Calculated properties

compound, case, theory, remark, result
junction in which an hcp ruthenium (0001) film of 4 atomic planes joins two bcc molybdenum (110) surfaces, "stack listed bottom to top, 14:15:14 surface unit cells, maximum strain 1.8%, twist between close-packed rows of successive crystals 11° then 11°", DFT (r2SCAN), an idealized interface, "areal Bader charge density of the bottom Mo 3.2 e/nm²; electrons lost per unit area by the Ru (Bader analysis, negative if gained) -6.3 e/nm²; top Mo net Bader charge per unit interface area 3.2 e/nm²"
the bcc Mo(110) / L12 Al3Li(111) junction, "listed from the bottom up, matched at 12:3 surface cells, strained by up to 2.5%, close-packed rows parallel", DFT (r2SCAN), an idealized interface, areal Bader charge density of the bottom Mo -5.1 e/nm²; Q_Bader/A of the upper Al3Li 5.1 e/nm²
melt-quenched MoO2 interlayer about 7 Å thick between bcc Mo(110) electrodes, "ground state among 3 small samples only, first-named layer at the bottom, close-packed rows parallel across the stack", DFT (r2SCAN), a learned potential made the glass; the film has reacted with the leads, "areal Bader charge density of the bottom Mo 4.6 e/nm²; electrons lost per unit area by the MoO2 (Bader analysis, negative if gained) -11.5 e/nm²; top Mo net Bader charge per unit interface area 6.9 e/nm²"
bcc Mo(110) / bcc W(110) junction, "the lowest in energy of 3 small samples, listed from the bottom up, strained by up to 0.3%, close-packed rows parallel, with about 25% of the atoms exchanged at random between the two interfacial planes", DFT (r2SCAN), "the mixing is imposed, and needn't be stable", areal Bader charge density of the bottom Mo 1.0 e/nm²; top W net Bader charge per unit interface area -1.0 e/nm²